{"formula": "gaseous ZrCl3(dmp)", "case": "name: trichloro(3-dimethylaminopropyl)zirconium", "xc": "binary-encounter-Bethe (BEB) theory on Hartree-Fock orbitals with an ωB97M-V threshold", "remark": "not checked against measurements; Hartree-Fock's electronic state may differ from DFT's", "total ionisation cross section σ_ion for 10 eV electrons [Å²]": 0.128, "total ionisation cross section σ_ion for 12 eV electrons [Å²]": 0.499, "total ionisation cross section σ_ion for 15 eV electrons [Å²]": 3.07, "total ionisation cross section σ_ion for 20 eV electrons [Å²]": 9.24, "total ionisation cross section σ_ion for 30 eV electrons [Å²]": 18.1, "total ionisation cross section σ_ion for 50 eV electrons [Å²]": 25.7}
{"formula": "gaseous B(allyl)Cl2", "case": "name: (allyl)dichloroborane", "xc": "binary-encounter-Bethe (BEB) theory on Hartree-Fock orbitals with an ωB97M-V threshold", "remark": "not checked against measurements", "total ionisation cross section σ_ion for 10 eV electrons [Å²]": 0.0342, "total ionisation cross section σ_ion for 12 eV electrons [Å²]": 0.342, "total ionisation cross section σ_ion for 15 eV electrons [Å²]": 1.57, "total ionisation cross section σ_ion for 20 eV electrons [Å²]": 4.81, "total ionisation cross section σ_ion for 30 eV electrons [Å²]": 9.67, "total ionisation cross section σ_ion for 50 eV electrons [Å²]": 13.8}
{"formula": "gaseous Mo(O2CH)2", "case": "name: bis(formato)molybdenum", "xc": "binary-encounter-Bethe (BEB) theory on Hartree-Fock orbitals with an ωB97M-V threshold", "remark": "not checked against measurements; Hartree-Fock's electronic state may differ from DFT's", "total ionisation cross section σ_ion for 10 eV electrons [Å²]": 0.116, "total ionisation cross section σ_ion for 12 eV electrons [Å²]": 0.388, "total ionisation cross section σ_ion for 15 eV electrons [Å²]": 1.30, "total ionisation cross section σ_ion for 20 eV electrons [Å²]": 3.49, "total ionisation cross section σ_ion for 30 eV electrons [Å²]": 7.47, "total ionisation cross section σ_ion for 50 eV electrons [Å²]": 11.3}
{"formula": "gaseous SiH2(PH3)", "case": "name: dihydrido(phosphine)silicon", "xc": "binary-encounter-Bethe (BEB) theory on Hartree-Fock orbitals with an ωB97M-V threshold", "remark": "not checked against measurements", "total ionisation cross section σ_ion for 10 eV electrons [Å²]": 0.737, "total ionisation cross section σ_ion for 12 eV electrons [Å²]": 1.46, "total ionisation cross section σ_ion for 15 eV electrons [Å²]": 2.97, "total ionisation cross section σ_ion for 20 eV electrons [Å²]": 5.24, "total ionisation cross section σ_ion for 30 eV electrons [Å²]": 8.07, "total ionisation cross section σ_ion for 50 eV electrons [Å²]": 9.62}
{"formula": "gaseous SbH2(OiPr)", "case": "name: dihydrido(isopropoxo)antimony", "xc": "binary-encounter-Bethe (BEB) theory on Hartree-Fock orbitals with an ωB97M-V threshold", "remark": "not checked against measurements", "total ionisation cross section σ_ion for 10 eV electrons [Å²]": 0.0659, "total ionisation cross section σ_ion for 12 eV electrons [Å²]": 0.550, "total ionisation cross section σ_ion for 15 eV electrons [Å²]": 1.95, "total ionisation cross section σ_ion for 20 eV electrons [Å²]": 5.13, "total ionisation cross section σ_ion for 30 eV electrons [Å²]": 9.81, "total ionisation cross section σ_ion for 50 eV electrons [Å²]": 13.5}
{"formula": "gaseous Ru(OAc)2", "case": "name: bis(acetato)ruthenium", "xc": "binary-encounter-Bethe (BEB) theory on Hartree-Fock orbitals with an ωB97M-V threshold", "remark": "not checked against measurements; Hartree-Fock's electronic state may differ from DFT's", "total ionisation cross section σ_ion for 10 eV electrons [Å²]": 0.105, "total ionisation cross section σ_ion for 12 eV electrons [Å²]": 0.284, "total ionisation cross section σ_ion for 15 eV electrons [Å²]": 1.34, "total ionisation cross section σ_ion for 20 eV electrons [Å²]": 4.56, "total ionisation cross section σ_ion for 30 eV electrons [Å²]": 10.3, "total ionisation cross section σ_ion for 50 eV electrons [Å²]": 15.9}
{"formula": "gaseous TeMe(NCO)", "case": "name: (isocyanato)(methyl)tellurium", "xc": "binary-encounter-Bethe (BEB) theory on Hartree-Fock orbitals with an ωB97M-V threshold", "remark": "not checked against measurements", "total ionisation cross section σ_ion for 10 eV electrons [Å²]": 0.493, "total ionisation cross section σ_ion for 12 eV electrons [Å²]": 1.12, "total ionisation cross section σ_ion for 15 eV electrons [Å²]": 2.33, "total ionisation cross section σ_ion for 20 eV electrons [Å²]": 4.59, "total ionisation cross section σ_ion for 30 eV electrons [Å²]": 8.11, "total ionisation cross section σ_ion for 50 eV electrons [Å²]": 11.0}
{"formula": "gaseous MoOI2", "case": "name: diiodooxomolybdenum", "xc": "binary-encounter-Bethe (BEB) theory on Hartree-Fock orbitals with an ωB97M-V threshold", "remark": "not checked against measurements; its ionization threshold is unsure; Hartree-Fock's electronic state may differ from DFT's", "total ionisation cross section σ_ion for 10 eV electrons [Å²]": 0.115, "total ionisation cross section σ_ion for 12 eV electrons [Å²]": 1.13, "total ionisation cross section σ_ion for 15 eV electrons [Å²]": 3.73, "total ionisation cross section σ_ion for 20 eV electrons [Å²]": 7.48, "total ionisation cross section σ_ion for 30 eV electrons [Å²]": 11.9, "total ionisation cross section σ_ion for 50 eV electrons [Å²]": 14.7}
{"formula": "gaseous SeCl(NHMe)", "case": "name: chloro(methylamido)selenium", "xc": "binary-encounter-Bethe (BEB) theory on Hartree-Fock orbitals with an ωB97M-V threshold", "remark": "not checked against measurements", "total ionisation cross section σ_ion for 10 eV electrons [Å²]": 0.237, "total ionisation cross section σ_ion for 12 eV electrons [Å²]": 0.756, "total ionisation cross section σ_ion for 15 eV electrons [Å²]": 2.14, "total ionisation cross section σ_ion for 20 eV electrons [Å²]": 4.85, "total ionisation cross section σ_ion for 30 eV electrons [Å²]": 8.60, "total ionisation cross section σ_ion for 50 eV electrons [Å²]": 11.6}
{"formula": "gaseous Si(SH)4", "case": "name: tetrakis(sulfanyl)silane", "xc": "binary-encounter-Bethe (BEB) theory on Hartree-Fock orbitals with an ωB97M-V threshold", "remark": "not checked against measurements", "total ionisation cross section σ_ion for 10 eV electrons [Å²]": 0.0844, "total ionisation cross section σ_ion for 12 eV electrons [Å²]": 1.12, "total ionisation cross section σ_ion for 15 eV electrons [Å²]": 3.66, "total ionisation cross section σ_ion for 20 eV electrons [Å²]": 8.24, "total ionisation cross section σ_ion for 30 eV electrons [Å²]": 13.9, "total ionisation cross section σ_ion for 50 eV electrons [Å²]": 17.9}
{"formula": "gaseous SiH2(NH2)2", "case": "name: diaminosilane", "xc": "binary-encounter-Bethe (BEB) theory on Hartree-Fock orbitals with an ωB97M-V threshold", "remark": "not checked against measurements", "total ionisation cross section σ_ion for 10 eV electrons [Å²]": 0.0453, "total ionisation cross section σ_ion for 12 eV electrons [Å²]": 0.409, "total ionisation cross section σ_ion for 15 eV electrons [Å²]": 1.29, "total ionisation cross section σ_ion for 20 eV electrons [Å²]": 3.16, "total ionisation cross section σ_ion for 30 eV electrons [Å²]": 6.04, "total ionisation cross section σ_ion for 50 eV electrons [Å²]": 8.38}
{"formula": "gaseous WCl5(NHMe2)", "case": "name: pentachloro(dimethylamine)tungsten", "xc": "binary-encounter-Bethe (BEB) theory on Hartree-Fock orbitals with an ωB97M-V threshold", "remark": "not checked against measurements; its ionization threshold is unsure; Hartree-Fock's electronic state may differ from DFT's", "total ionisation cross section σ_ion for 10 eV electrons [Å²]": 0.136, "total ionisation cross section σ_ion for 12 eV electrons [Å²]": 0.369, "total ionisation cross section σ_ion for 15 eV electrons [Å²]": 2.68, "total ionisation cross section σ_ion for 20 eV electrons [Å²]": 8.76, "total ionisation cross section σ_ion for 30 eV electrons [Å²]": 17.5, "total ionisation cross section σ_ion for 50 eV electrons [Å²]": 24.9}
{"formula": "gaseous iPr-fmd", "case": "name: the neutral radical of the N,N'-diisopropylformamidinato ligand", "xc": "binary-encounter-Bethe (BEB) theory on Hartree-Fock orbitals with an ωB97M-V threshold", "remark": "not checked against measurements", "total ionisation cross section σ_ion for 10 eV electrons [Å²]": 0.0782, "total ionisation cross section σ_ion for 12 eV electrons [Å²]": 0.310, "total ionisation cross section σ_ion for 15 eV electrons [Å²]": 1.69, "total ionisation cross section σ_ion for 20 eV electrons [Å²]": 6.02, "total ionisation cross section σ_ion for 30 eV electrons [Å²]": 13.0, "total ionisation cross section σ_ion for 50 eV electrons [Å²]": 19.2}
{"formula": "gaseous WH2", "case": "name: tungsten dihydride", "xc": "binary-encounter-Bethe (BEB) theory on Hartree-Fock orbitals with an ωB97M-V threshold", "remark": "not checked against measurements; Hartree-Fock's electronic state may differ from DFT's", "total ionisation cross section σ_ion for 10 eV electrons [Å²]": 0.213, "total ionisation cross section σ_ion for 12 eV electrons [Å²]": 0.858, "total ionisation cross section σ_ion for 15 eV electrons [Å²]": 2.26, "total ionisation cross section σ_ion for 20 eV electrons [Å²]": 4.09, "total ionisation cross section σ_ion for 30 eV electrons [Å²]": 6.00, "total ionisation cross section σ_ion for 50 eV electrons [Å²]": 7.02}
{"formula": "gaseous Rh(CO)2", "case": "name: dicarbonylrhodium", "xc": "binary-encounter-Bethe (BEB) theory on Hartree-Fock orbitals with an ωB97M-V threshold", "remark": "not checked against measurements; its ionization threshold is unsure; Hartree-Fock's electronic state may differ from DFT's", "total ionisation cross section σ_ion for 10 eV electrons [Å²]": 0.298, "total ionisation cross section σ_ion for 12 eV electrons [Å²]": 0.939, "total ionisation cross section σ_ion for 15 eV electrons [Å²]": 2.03, "total ionisation cross section σ_ion for 20 eV electrons [Å²]": 3.86, "total ionisation cross section σ_ion for 30 eV electrons [Å²]": 7.11, "total ionisation cross section σ_ion for 50 eV electrons [Å²]": 10.0}
{"formula": "gaseous BCl2(OPh)", "case": "name: dichloro(phenoxy)borane", "xc": "binary-encounter-Bethe (BEB) theory on Hartree-Fock orbitals with an ωB97M-V threshold", "remark": "not checked against measurements", "total ionisation cross section σ_ion for 10 eV electrons [Å²]": 0.181, "total ionisation cross section σ_ion for 12 eV electrons [Å²]": 0.830, "total ionisation cross section σ_ion for 15 eV electrons [Å²]": 2.52, "total ionisation cross section σ_ion for 20 eV electrons [Å²]": 6.64, "total ionisation cross section σ_ion for 30 eV electrons [Å²]": 13.1, "total ionisation cross section σ_ion for 50 eV electrons [Å²]": 18.9}
{"formula": "gaseous Zr(SiH3)4", "case": "name: tetrakis(silyl)zirconium", "xc": "binary-encounter-Bethe (BEB) theory on Hartree-Fock orbitals with an ωB97M-V threshold", "remark": "not checked against measurements; Hartree-Fock's electronic state may differ from DFT's", "total ionisation cross section σ_ion for 10 eV electrons [Å²]": 0.709, "total ionisation cross section σ_ion for 12 eV electrons [Å²]": 2.27, "total ionisation cross section σ_ion for 15 eV electrons [Å²]": 5.89, "total ionisation cross section σ_ion for 20 eV electrons [Å²]": 11.9, "total ionisation cross section σ_ion for 30 eV electrons [Å²]": 19.4, "total ionisation cross section σ_ion for 50 eV electrons [Å²]": 23.5}
{"formula": "gaseous AlMe3(py)", "case": "name: trimethyl(pyridine)aluminium", "xc": "binary-encounter-Bethe (BEB) theory on Hartree-Fock orbitals with an ωB97M-V threshold", "remark": "not checked against measurements", "total ionisation cross section σ_ion for 10 eV electrons [Å²]": 0.329, "total ionisation cross section σ_ion for 12 eV electrons [Å²]": 1.28, "total ionisation cross section σ_ion for 15 eV electrons [Å²]": 3.80, "total ionisation cross section σ_ion for 20 eV electrons [Å²]": 9.02, "total ionisation cross section σ_ion for 30 eV electrons [Å²]": 16.6, "total ionisation cross section σ_ion for 50 eV electrons [Å²]": 22.8}
{"formula": "gaseous SbFCl", "case": "name: chlorofluoroantimony", "xc": "binary-encounter-Bethe (BEB) theory on Hartree-Fock orbitals with an ωB97M-V threshold", "remark": "not checked against measurements", "total ionisation cross section σ_ion for 10 eV electrons [Å²]": 0.197, "total ionisation cross section σ_ion for 12 eV electrons [Å²]": 0.465, "total ionisation cross section σ_ion for 15 eV electrons [Å²]": 1.36, "total ionisation cross section σ_ion for 20 eV electrons [Å²]": 3.12, "total ionisation cross section σ_ion for 30 eV electrons [Å²]": 5.60, "total ionisation cross section σ_ion for 50 eV electrons [Å²]": 7.53}
{"formula": "gaseous SnMe3(dmp)", "case": "name: (3-dimethylaminopropyl)trimethyltin", "xc": "binary-encounter-Bethe (BEB) theory on Hartree-Fock orbitals with an ωB97M-V threshold", "remark": "not checked against measurements", "total ionisation cross section σ_ion for 10 eV electrons [Å²]": 0.339, "total ionisation cross section σ_ion for 12 eV electrons [Å²]": 1.39, "total ionisation cross section σ_ion for 15 eV electrons [Å²]": 3.70, "total ionisation cross section σ_ion for 20 eV electrons [Å²]": 10.1, "total ionisation cross section σ_ion for 30 eV electrons [Å²]": 19.4, "total ionisation cross section σ_ion for 50 eV electrons [Å²]": 26.9}
{"formula": "gaseous acnac", "case": "name: the neutral radical of the 4-methylamino-3-penten-2-onato ligand", "xc": "binary-encounter-Bethe (BEB) theory on Hartree-Fock orbitals with an ωB97M-V threshold", "remark": "not checked against measurements", "total ionisation cross section σ_ion for 10 eV electrons [Å²]": 0.111, "total ionisation cross section σ_ion for 12 eV electrons [Å²]": 0.416, "total ionisation cross section σ_ion for 15 eV electrons [Å²]": 1.42, "total ionisation cross section σ_ion for 20 eV electrons [Å²]": 4.58, "total ionisation cross section σ_ion for 30 eV electrons [Å²]": 10.0, "total ionisation cross section σ_ion for 50 eV electrons [Å²]": 15.0}
{"formula": "gaseous WPhCl5", "case": "name: pentachloro(phenyl)tungsten", "xc": "binary-encounter-Bethe (BEB) theory on Hartree-Fock orbitals with an ωB97M-V threshold", "remark": "not checked against measurements; Hartree-Fock's electronic state may differ from DFT's", "total ionisation cross section σ_ion for 10 eV electrons [Å²]": 0.321, "total ionisation cross section σ_ion for 12 eV electrons [Å²]": 1.08, "total ionisation cross section σ_ion for 15 eV electrons [Å²]": 3.92, "total ionisation cross section σ_ion for 20 eV electrons [Å²]": 10.8, "total ionisation cross section σ_ion for 30 eV electrons [Å²]": 20.7, "total ionisation cross section σ_ion for 50 eV electrons [Å²]": 29.1}
{"formula": "gaseous thiophene", "xc": "binary-encounter-Bethe (BEB) theory on Hartree-Fock orbitals with an ωB97M-V threshold", "remark": "not checked against measurements", "total ionisation cross section σ_ion for 10 eV electrons [Å²]": 0.304, "total ionisation cross section σ_ion for 12 eV electrons [Å²]": 1.05, "total ionisation cross section σ_ion for 15 eV electrons [Å²]": 2.25, "total ionisation cross section σ_ion for 20 eV electrons [Å²]": 4.74, "total ionisation cross section σ_ion for 30 eV electrons [Å²]": 8.39, "total ionisation cross section σ_ion for 50 eV electrons [Å²]": 11.3}
{"formula": "gaseous BF(OH)", "case": "name: fluoro(hydroxo)boron", "xc": "binary-encounter-Bethe (BEB) theory on Hartree-Fock orbitals with an ωB97M-V threshold", "remark": "not checked against measurements", "total ionisation cross section σ_ion for 10 eV electrons [Å²]": 0.0572, "total ionisation cross section σ_ion for 12 eV electrons [Å²]": 0.206, "total ionisation cross section σ_ion for 15 eV electrons [Å²]": 0.402, "total ionisation cross section σ_ion for 20 eV electrons [Å²]": 0.918, "total ionisation cross section σ_ion for 30 eV electrons [Å²]": 2.21, "total ionisation cross section σ_ion for 50 eV electrons [Å²]": 3.56}